We ran HSE06 on r2SCAN geometries on a Zn atom (bonded to 4 O; 3.12 Å from the defect) at an O vacancy (charge +2; the missing O was bonded to 2 In and 1 Ga; nearest metals Ga at 2.0 Å, In at 2.4 Å, In at 2.4 Å, Zn at 3.1 Å and Ga at 3.3 Å) in amorphous 2:1:2 indium-gallium-zinc oxide (remark: such values missed their lab check; a learned potential made the glass) and found that its ⁶⁷Zn quadrupole coupling constant (C_Q) is 16.8 MHz. We ran HSE06 on r2SCAN geometries on a Zn atom (with a share of the trapped electrons; neighbours O at 1.93, 1.94 and 2.04 Å; nearest metal Zn at 2.83 Å; 1.55 Å from the defect) at an O vacancy (charge 0; the missing O was bonded to 3 In and 1 Zn; nearest metals Zn at 1.5 Å, In at 2.1 Å, In at 2.1 Å, In at 2.6 Å and In at 3.5 Å) in amorphous 2:1:1 indium-gallium-zinc oxide (remark: such values missed their lab check; a learned potential made the glass; it may ionize in a larger cell) and found that its ⁶⁷Zn quadrupole coupling constant (C_Q) is -16.9 MHz and its asymmetry parameter η of the electric field gradient tensor is 0.69. We ran LAK on r2SCAN geometries on a Zn atom (bonded to 4 O; 3.71 Å from the defect) at an O vacancy (charge +2; the missing O was bonded to 1 In and 3 Zn; nearest metals Zn at 2.2 Å, In at 2.3 Å, Zn at 2.3 Å, Zn at 2.5 Å and Zn at 3.3 Å) in amorphous In-Zn-O with In:Zn = 1:5 (remark: such values missed their lab check; a learned potential made the glass) and found that its ⁶⁷Zn quadrupole coupling constant (C_Q) is 11.2 MHz. We ran HSE06 on r2SCAN geometries on a Zn atom (bonded to 4 O; 2.60 Å from the defect) at interstitial H (charge -1; as a hydroxyl; nearest metals Zn at 2.5 Å, Zn at 2.6 Å, Zn at 2.6 Å, In at 2.7 Å and In at 2.8 Å) in amorphous In-Zn-O with In:Zn = 2:1 (remark: such values missed their lab check; a learned potential made the glass; it may ionize in a larger cell; metals trap two of the electrons, and in HSE06 such forms are almost never as stable as charge +1) and found that its ⁶⁷Zn quadrupole coupling constant (C_Q) is 20.0 MHz. We ran HSE06 on r2SCAN geometries on a Zn atom (bonded to 4 O; 2.51 Å from the defect) at interstitial H (charge -1; as a hydroxyl; nearest metals Zn at 2.5 Å, Zn at 2.6 Å, Zn at 2.7 Å, Zn at 2.7 Å and In at 2.9 Å) in amorphous In-Zn-O with In:Zn = 1:3 (remark: such values missed their lab check; a learned potential made the glass; it may ionize in a larger cell; metals trap two of the electrons, and in HSE06 such forms are almost never as stable as charge +1; includes a lasting rearrangement of the glass) and found that its ⁶⁷Zn quadrupole coupling constant (C_Q) is 43.8 MHz. We ran r²SCAN on a Zn atom (bonded to 4 O at 1.92 to 2.24 Å) in amorphous Ga-Zn-O with Ga:Zn = 2:1 (undefected host, quenched structure no. 5) (remark: such values missed their lab check; a learned potential made the glass) and found that its ⁶⁷Zn quadrupole coupling constant (C_Q) is 38.4 MHz and its asymmetry parameter η of the electric field gradient tensor is 0.50. We ran r²SCAN on a Zn atom (bonded to 4 O; 3.47 Å from the defect) at an O vacancy holding one H (charge +1; as H on metal; the missing O was bonded to 1 Ga and 3 Zn; nearest metals Zn at 1.7 Å, Zn at 2.1 Å, Ga at 2.7 Å, Zn at 2.7 Å and Ga at 3.5 Å) in amorphous 1:3:6 indium-gallium-zinc oxide (remark: such values missed their lab check; a learned potential made the glass) and found that its ⁶⁷Zn quadrupole coupling constant (C_Q) is 18.6 MHz and its asymmetry parameter η of the electric field gradient tensor is 0.54. We ran r²SCAN on a Zn atom (bonded to 4 O and 1 H; to 4 O without the defect; 1.97 Å from the defect) at an O vacancy holding one H (charge +1; as H on metal; the missing O was bonded to 2 Ga and 1 Zn; nearest metals Ga at 1.8 Å, Zn at 2.0 Å, Ga at 2.8 Å, Zn at 3.3 Å and Ga at 3.5 Å) in amorphous 1:3:2 indium-gallium-zinc oxide (remark: such values missed their lab check; a learned potential made the glass; includes a lasting rearrangement of the glass; the sign means little, as η is near 1) and found that its ⁶⁷Zn quadrupole coupling constant (C_Q) is -26.2 MHz and its asymmetry parameter η of the electric field gradient tensor is 0.91.